crystal & symmetry & case & method & result \\
\hline
alpha-NiMoO$_{4}$ & - & $\mathrm{Co_{Mo}}$ defect (site 2 of 2), 1 in every 4 substituted & DFT (PBEsol) & energy of substitution 6.18 eV \\
Pd8Ga6SnGe & R3 & - & MACE-MPA-0 (machine-learned potential) & cell volume per atom 15.7 Å^3/atom \\